First-principles data

elemental ruthenium (Ru) in P6_3/mmc, No. 194, (0001) cleavage through a layer of substitutional Os on Ru sites, Γ_Os = 3.95 nm⁻² (1 per 4 primitive 2D cells), cell charge q = 0, cleaved between atomic planes spaced by 2.13 Å / r2SCAN meta-GGA / normal traction T_n at rigid opening δ = 0.25 Å 34.0 GPa / normal traction T_n at rigid opening δ = 0.45 Å 40.2 GPa / normal traction T_n at rigid opening δ = 0.51 Å 40.5 GPa / normal traction T_n at rigid opening δ = 0.65 Å 39.5 GPa / normal traction T_n at rigid opening δ = 0.9 Å 34.8 GPa / normal traction T_n at rigid opening δ = 1.4 Å 21.9 GPa